monoclinic gallia, Hᵢ–Oᵢ, net spin 0 μB at charge +1 and 1 μB at charge 0 / DD-r2SCAN (remark: a lower electronic state was found; one charge is never the lowest (negative U); such values missed their lab check) / relaxation energy in charge state +1, from the equilibrium geometry of charge state 0 3.49 eV
wurtzite aluminium nitride (P6₃mc), Pt_{Al}, net spin 2 μB at charge -1 and 1 μB at charge -2 / hybrid DFT (HSE06) (remark: such values missed their lab check) / relaxation energy in charge state -1, from the equilibrium geometry of charge state -2 0.86 eV / Huang–Rhys factor S for relaxation in charge state -1 from the geometry of charge state -2 42 / effective vibrational quantum ħΩ at charge -1 along the generalized coordinate Q between charge states -1 and -2 16 meV / relaxation energy in charge state -2, from the equilibrium geometry of charge state -1 0.75 eV / Huang–Rhys factor S for relaxation in charge state -2 from the geometry of charge state -1 34 / effective vibrational quantum ħΩ at charge -2 along the generalized coordinate Q between charge states -1 and -2 17 meV
zinc-blende GaP (F-43m), Mo on Ga's site, net spin 2 μB at charge +1 and 1 μB at charge 0 / hybrid DFT (HSE06) (remark: such values missed their lab check) / relaxation energy in charge state +1, from the equilibrium geometry of charge state 0 0.09 eV / Huang–Rhys factor S for relaxation in charge state +1 from the geometry of charge state 0 3.4 / effective vibrational quantum ħΩ at charge +1 along the generalized coordinate Q between charge states +1 and 0 23 meV / relaxation energy in charge state 0, from the equilibrium geometry of charge state +1 0.09 eV / Huang–Rhys factor S for relaxation in charge state 0 from the geometry of charge state +1 3.4 / effective vibrational quantum ħΩ at charge 0 along the generalized coordinate Q between charge states +1 and 0 23 meV
zinc-blende ZnS (F-43m), P on S's site, net spin 0 μB at charge +3 and 1 μB at charge +2 / DD-r2SCAN (remark: it has rearranged away from the named sites; one charge is never the lowest (negative U); from an extrapolated curve; such values missed their lab check) / relaxation energy in charge state +3, from the equilibrium geometry of charge state +2 1.18 eV
rutile titania, Fe_{Ti}, net spin 4 μB at charge +2 and 3 μB at charge +1 / hybrid DFT (HSE06) (remark: one charge is never the lowest (negative U); the spin is unsure; depends on the cell's size; from an extrapolated curve; such values missed their lab check) / relaxation energy in charge state +2, from the equilibrium geometry of charge state +1 0.74 eV / Huang–Rhys factor S for relaxation in charge state +2 from the geometry of charge state +1 20
wurtzite zinc(II) oxide (P6₃mc), As_{O}, net spin 0 μB at charge +3 and 1 μB at charge +2 / hybrid DFT (HSE06) (remark: it has rearranged away from the named sites; the same atoms are lower as another defect; a lower electronic state was found; one charge is never the lowest (negative U); such values missed their lab check) / relaxation energy in charge state +3, from the equilibrium geometry of charge state +2 1.82 eV
indium gallium zinc oxide (InGaZnO₄) (P2/m), N_{O}–Zn_{Ga}, with its cations ordered, on the O site with 1 Ga + 3 In neighbours at a mean 2.15 Å, net spin 1 μB at charge +3 and 2 μB at charge +2, in a metastable form at charge +2 / DFT (r2SCAN) (remark: it has rearranged away from the named sites; an unsure charge correction; from an extrapolated curve; such values missed their lab check) / relaxation energy in charge state +2, from the equilibrium geometry of charge state +3 0.76 eV / Huang–Rhys factor S for relaxation in charge state +2 from the geometry of charge state +3 35
α-quartz silicon dioxide, C_{Si}–Ge_{Si}, net spin 1 μB at charge +1 and 0 μB at charge 0 / DFT (r2SCAN) (remark: such values missed their lab check) / relaxation energy in charge state 0, from the equilibrium geometry of charge state +1 2.70 eV
corundum (aluminium oxide), Ag_{Al}, net spin 1 μB at charge -1 and 0 μB at charge -2 / DD-r2SCAN (remark: such values missed their lab check) / relaxation energy in charge state -1, from the equilibrium geometry of charge state -2 1.54 eV / Huang–Rhys factor S for relaxation in charge state -1 from the geometry of charge state -2 44 / effective vibrational quantum ħΩ at charge -1 along the generalized coordinate Q between charge states -1 and -2 28 meV / relaxation energy in charge state -2, from the equilibrium geometry of charge state -1 1.64 eV / Huang–Rhys factor S for relaxation in charge state -2 from the geometry of charge state -1 53 / effective vibrational quantum ħΩ at charge -2 along the generalized coordinate Q between charge states -1 and -2 25 meV
zinc-blende gallium(III) arsenide (F4̄3m), Na_{Ga}, net spin 1 μB at charge -1 and 0 μB at charge -2 / DD-r2SCAN (remark: from an extrapolated curve; such values missed their lab check) / relaxation energy in charge state -1, from the equilibrium geometry of charge state -2 0.20 eV / Huang–Rhys factor S for relaxation in charge state -1 from the geometry of charge state -2 19
beta-Si3N4 (P63/m), C on Si's site next to Hf on Si's site, net spin 1 μB at charge +1 and 0 μB at charge 0, in a metastable form at charge +1 / hybrid DFT (HSE06) (remark: from an extrapolated curve; such values missed their lab check) / relaxation energy in charge state +1, from the equilibrium geometry of charge state 0 0.75 eV / Huang–Rhys factor S for relaxation in charge state +1 from the geometry of charge state 0 19
wurtzite gallium(III) nitride (P6₃mc), Fe_{Ga}–In_{Ga}, net spin 5 μB at charge 0 and 4 μB at charge -1, in a metastable form at charge -1 / HISS (remark: such values missed their lab check) / relaxation energy in charge state 0, from the equilibrium geometry of charge state -1 0.63 eV / Huang–Rhys factor S for relaxation in charge state 0 from the geometry of charge state -1 8.6 / effective vibrational quantum ħΩ at charge 0 along the generalized coordinate Q between charge states 0 and -1 68 meV / relaxation energy in charge state -1, from the equilibrium geometry of charge state 0 0.61 eV / Huang–Rhys factor S for relaxation in charge state -1 from the geometry of charge state 0 8.8 / effective vibrational quantum ħΩ at charge -1 along the generalized coordinate Q between charge states 0 and -1 63 meV
rutile stannic oxide (P4₂/mnm), C_{O}, net spin 0 μB at charge +6 and 1 μB at charge +5 / HISS (remark: it has rearranged away from the named sites; the same atoms are lower as another defect; one charge is never the lowest (negative U); an unsure charge correction; such values missed their lab check) / relaxation energy in charge state +6, from the equilibrium geometry of charge state +5 1.10 eV / Huang–Rhys factor S for relaxation in charge state +6 from the geometry of charge state +5 38 / effective vibrational quantum ħΩ at charge +6 along the generalized coordinate Q between charge states +6 and +5 24 meV / effective vibrational quantum ħΩ at charge +5 along the generalized coordinate Q between charge states +6 and +5 22 meV / FWHM at 0 K of the luminescence from hole capture by a centre of charge +5 0.49 eV
hafnium zirconate (HfZrO₄) (Pc), Sc_{Hf}–Va_{O}, on the O site with 2 Hf + 1 Zr neighbours at a mean 2.11 Å, net spin 1 μB at charge 0 and 0 μB at charge -1, in a metastable form at charge -1 / DD-r2SCAN (remark: such values missed their lab check) / relaxation energy in charge state 0, from the equilibrium geometry of charge state -1 0.94 eV / Huang–Rhys factor S for relaxation in charge state 0 from the geometry of charge state -1 24 / effective vibrational quantum ħΩ at charge 0 along the generalized coordinate Q between charge states 0 and -1 32 meV / relaxation energy in charge state -1, from the equilibrium geometry of charge state 0 0.85 eV / Huang–Rhys factor S for relaxation in charge state -1 from the geometry of charge state 0 22 / effective vibrational quantum ħΩ at charge -1 along the generalized coordinate Q between charge states 0 and -1 30 meV
zinc-blende cadmium(II) telluride, Cr_{Cd}, net spin 3 μB at charge +1 and 4 μB at charge 0 / DD-r2SCAN (remark: from an extrapolated curve; such values missed their lab check) / relaxation energy in charge state +1, from the equilibrium geometry of charge state 0 0.20 eV / Huang–Rhys factor S for relaxation in charge state +1 from the geometry of charge state 0 22
C-type scandium(III) oxide, Zr_{Sc}, on the Sc site with 6 O neighbours at a mean 2.12 Å, net spin 1 μB at charge 0 and 0 μB at charge -1 / DFT (r2SCAN) (remark: one charge is never the lowest (negative U); from an extrapolated curve; such values missed their lab check) / relaxation energy in charge state -1, from the equilibrium geometry of charge state 0 0.73 eV / Huang–Rhys factor S for relaxation in charge state -1 from the geometry of charge state 0 15
carbon (C) (Fd3̄m), Mg_{C}–Va_{C}, net spin 1 μB at charge +1 and 0 μB at charge 0 / HISS (remark: the spin is unsure; may be a broken-symmetry spin state; such values missed their lab check) / relaxation energy in charge state +1, from the equilibrium geometry of charge state 0 0.15 eV / Huang–Rhys factor S for relaxation in charge state +1 from the geometry of charge state 0 1.6 / effective vibrational quantum ħΩ at charge +1 along the generalized coordinate Q between charge states +1 and 0 93 meV / relaxation energy in charge state 0, from the equilibrium geometry of charge state +1 0.15 eV / Huang–Rhys factor S for relaxation in charge state 0 from the geometry of charge state +1 1.6 / effective vibrational quantum ħΩ at charge 0 along the generalized coordinate Q between charge states +1 and 0 95 meV
elemental silicon-I, Au_{Si}–Mnᵢ, net spin 4 μB at charge 0 and 5 μB at charge -1 / DFT (r2SCAN) (remark: such values missed their lab check) / relaxation energy in charge state 0, from the equilibrium geometry of charge state -1 0.06 eV / Huang–Rhys factor S for relaxation in charge state 0 from the geometry of charge state -1 3.2 / effective vibrational quantum ħΩ at charge 0 along the generalized coordinate Q between charge states 0 and -1 18 meV / relaxation energy in charge state -1, from the equilibrium geometry of charge state 0 0.07 eV / Huang–Rhys factor S for relaxation in charge state -1 from the geometry of charge state 0 3.8 / effective vibrational quantum ħΩ at charge -1 along the generalized coordinate Q between charge states 0 and -1 18 meV
4H-carborundum (P6₃mc), Ti_{Si}–Hᵢ, on the quasi-cubic site of Si, net spin 1 μB at charge 0 and 0 μB at charge -1, in a metastable form at charge 0 / HISS (remark: one charge is never the lowest (negative U); a lower electronic state was found; such values missed their lab check) / relaxation energy in charge state 0, from the equilibrium geometry of charge state -1 1.67 eV / relaxation energy in charge state -1, from the equilibrium geometry of charge state 0 2.11 eV
baddeleyite-type hafnium dioxide, Va_{O}–Va_{O}, on the O site with 3 Hf neighbours at a mean 2.08 Å and the O site with 3 Hf neighbours at a mean 2.08 Å, net spin 1 μB at charge +3 and 0 μB at charge +2 / DFT (r2SCAN) (remark: the pair isn't bound at some charges; such values missed their lab check) / relaxation energy in charge state +3, from the equilibrium geometry of charge state +2 0.83 eV / Huang–Rhys factor S for relaxation in charge state +3 from the geometry of charge state +2 29 / effective vibrational quantum ħΩ at charge +3 along the generalized coordinate Q between charge states +3 and +2 21 meV / relaxation energy in charge state +2, from the equilibrium geometry of charge state +3 0.97 eV / Huang–Rhys factor S for relaxation in charge state +2 from the geometry of charge state +3 33 / effective vibrational quantum ħΩ at charge +2 along the generalized coordinate Q between charge states +3 and +2 23 meV
zinc-blende indium(III) phosphide (F4̄3m), Mn_{In}, net spin 4 μB at charge 0 and 5 μB at charge -1 / hybrid DFT (HSE06) (remark: depends on the cell's size; such values missed their lab check) / relaxation energy in charge state 0, from the equilibrium geometry of charge state -1 0.06 eV / Huang–Rhys factor S for relaxation in charge state 0 from the geometry of charge state -1 2.8 / effective vibrational quantum ħΩ at charge 0 along the generalized coordinate Q between charge states 0 and -1 13 meV / relaxation energy in charge state -1, from the equilibrium geometry of charge state 0 0.07 eV / Huang–Rhys factor S for relaxation in charge state -1 from the geometry of charge state 0 3.3 / effective vibrational quantum ħΩ at charge -1 along the generalized coordinate Q between charge states 0 and -1 16 meV
hexagonal lanthanum(III) oxide, Bi_{La}, net spin 0 μB at charge 0 and 1 μB at charge -1, in a metastable form at charge 0 / hybrid DFT (HSE06) (remark: one charge is never the lowest (negative U); such values missed their lab check) / relaxation energy in charge state 0, from the equilibrium geometry of charge state -1 1.43 eV / Huang–Rhys factor S for relaxation in charge state 0 from the geometry of charge state -1 61 / effective vibrational quantum ħΩ at charge 0 along the generalized coordinate Q between charge states 0 and -1 20 meV / effective vibrational quantum ħΩ at charge -1 along the generalized coordinate Q between charge states 0 and -1 21 meV
Al₄Sb₃As (P4̄3m), Niᵢ, an ordered alloy / hybrid DFT (HSE06) (remark: a lower state may be missing; unreliable, as a larger cell changes the relaxation energy greatly; this method missed its lab check on levels) / dFC (hole capture, initial charge state 0) 0.50 eV
rhombohedral LaAlO3 (R-3c), Sn on Al's site, net spin 1 μB at charge 0 and 0 μB at charge -1 / hybrid DFT (HSE06) (remark: one charge is never the lowest (negative U); from an extrapolated curve; such values missed their lab check) / relaxation energy in charge state -1, from the equilibrium geometry of charge state 0 1.39 eV / Huang–Rhys factor S for relaxation in charge state -1 from the geometry of charge state 0 37